Computed values

GGA-PBE run on InLaSr2 (Fm-3m) finished: heat of formation = 0.03 eV per atom